When gaseous InMe3(py) (name: trimethyl(pyridine)indium) is calculated with binary-encounter-Bethe (BEB) theory on Hartree-Fock orbitals with an ωB97M-V threshold (remark: this method missed its lab check), the peak total electron-impact ionization cross section is 25.2 Å².
When one N2 molecule in SiOₓ (amorphous, x = 1.75, cell formula Si40O70) (at one cell's bottleneck, in a ring of 7 Si and 7 O atoms, centred 1.96 Å from the nearest atom of the undisturbed glass, closest contact N to O 2.54 Å) is calculated with rev-vdW-DF2 on r²SCAN+rVV10 geometries (remark: not checked against measurements; the glass is a bond-switching model), the barrier to permeation (highest point of the easiest path through the glass, relative to the free gas) is 1.07 eV and the barrier to diffusion (highest point of the easiest path through the glass, relative to the lowest site) is 1.39 eV.
We ran rev-vdW-DF2 on the band of the wag of NH2 bonded to N (mixed with the antisymmetric Mo-Cl stretch of Cl bonded to Mo; skeletal bend at Mo bonded to three Cl, N and O; one mode per cell) at the reacting site after the step O-MoCl4* + N2H4 → O-MoCl3(NHNH2)* + HCl (earlier: MoCl5 binds at O-H and loses Cl as HCl) on α-cristobalite SiO2(101) with a single-silanol density of 4.9 nm⁻² (1.6 nm² cell) (remark: such values missed their lab check in r2SCAN+rVV10; the product may have lower forms) and found that its harmonic wavenumber is 475 cm-1.
When an O atom (bonded to 2 In, 1 Ga and 1 Zn; to 2 In and 1 Ga without the defect; 3.72 Å from the defect) at interstitial H (charge +1; as a hydroxyl; nearest metals Ga at 2.4 Å, Ga at 2.5 Å, Ga at 2.6 Å, In at 2.8 Å and Zn at 2.8 Å) in non-crystalline In–Ga–Zn oxide with [In]:[Ga]:[Zn] = 2:3:1 is calculated with HSE06 on r²SCAN geometries (remark: such values missed their lab check; a learned potential made the glass), the quadrupole coupling C_Q of ¹⁷O is 3.99 MHz.
When wurtzite GaN co-doped with Ca (12.5% of cation sites) and Ge (12.5% of cation sites) (stress-free, one quasi-random Ga36Ca6Ge6N48 cell, lowest unconstrained path found for polarization reversal in 48 formula units) is calculated with HSE06 on r²SCAN+rVV10 geometries, the calculated band gap (at the transition state) is 2.4 eV.
When the reaction MoCl5 → MoCl4* + Cl* (dissociative adsorption) on adsorbate-free monoclinic HfO2(-111) (1.31 nm² cell) is calculated with r²SCAN+rVV10 (remark: not checked against measurements; the product has a lower form), the reaction energy (from the separated reactants to the product) is -3.83 eV.
We ran harmonic transition-state theory on r²SCAN+rVV10//rev-vdW-DF2 on the reaction Al(CH3CH(CH2)CH3)(EtCp)* → Al(EtCp)* + CH3CH(CH2)CH3* on Al-terminated Ni2Al3(10-11) (remark: the same calculation in rev-vdW-DF2 missed its lab check on barriers) and found that its log10 of the backward rate constant in s⁻¹ (300 °C, per site at unit coverages) is 4.0.
When an Y adatom on Fe(100) is calculated with RPBE, the distance to the nearest Fe atom (at its lowest site) is 2.76 Å, the height above the clean surface's outermost atom (at its lowest site) is 1.77 Å, the Bader charge (at its lowest site) is 1.02 e and the magnitude of its Hirshfeld spin moment (at its lowest site) is 0.62 μB.
We ran PBEsol on r²SCAN+rVV10 geometries on perovskite BaZrO3:Mg,W (1 Mg_Zr + 1 W_Zr per 8 f.u.) (lowest arrangement found, stress-free, space group C2/m, pseudocubic axes a ≤ b ≤ c) (remark: this method missed its lab check; its symmetry isn't settled) and found that its optical permittivity along a is 4.94, its optical permittivity along b is 4.94 and its optical permittivity along c is 4.94.
When the Cu–N complex (CuZn–NO) in wurtzite ZnO (charge +3, spin 1/2, about Cs symmetry, nucleus: Cu with 2 O at 1.81 Å and 1 N at 1.88 Å, part of the defect, 1.88 Å from the atom with the most spin) is calculated with HSE06 (remark: not checked against measurements; may be spin-contaminated), the quadrupole coupling eQVzz/h of ⁶³Cu is -66.7 MHz and the field-gradient asymmetry η is 0.23.
When a short-circuited Pt(001)/PbZr0.5Ti0.5O3(001)/Pt(001) capacitor with a tetragonal P4mm film (16 cation planes thick, ending in (Zr,Ti)O2 below and PbO above, ordered alloy, fcc Pt strained to fit the film, abrupt single-domain model, polarized toward the top interface, planes counted from the interface that the polarization points away from) is calculated with r²SCAN+rVV10 (remark: not checked against measurements), the out-of-plane polar cation-anion offset in cation plane 7 is 0.35 Å, the out-of-plane polar cation-anion offset in cation plane 8 is 0.47 Å, the out-of-plane polar cation-anion offset in cation plane 9 is 0.35 Å, the out-of-plane polar cation-anion offset in cation plane 10 is 0.47 Å, the out-of-plane polar cation-anion offset in cation plane 11 is 0.35 Å and the out-of-plane polar cation-anion offset in cation plane 12 is 0.47 Å.
When Rh(CH2CHCH2)(CO)2 adsorbed on Al/Rh-terminated RhAl(110) precovered with 5.9 CH3 per nm² (1.01 nm² cell) is calculated with rev-vdW-DF2, the shortest bond from adsorbate Rh to surface Al is 2.48 Å, the shortest bond from adsorbate Rh to surface Rh is 2.80 Å, the shortest bond from adsorbate C to surface Rh is 1.96 Å, the longest Rh-C bond length within the adsorbate is 2.23 Å, the C-C bond length within the adsorbate is 1.41 Å and the C-O bond length within the adsorbate is 1.19 Å.